Compound  Case  Method  Remark  Core-level Zn 2p3/2 binding-energy shift (relative to the substrate's own line) [eV]
fluorinated wurtzite ZnO(10-10) (F coverage 11.9 nm⁻²)  surface Zn atom (bonded to 2 F and 2 O, and to Cl of the adsorbate; 1.3 Å below the adsorbate-free surface's top heavy atom) beside reacted TiCl4 (split into Cl3Ti (on F, O and Zn) and Cl (on Zn)), adsorbate coverage of 0.75 per nm²  HSE06 ΔSCF on r2SCAN+rVV10 geometries  its lab check passed, but had no case like this; the surface is metastable, as it has a lower form; other products may be lower  0.66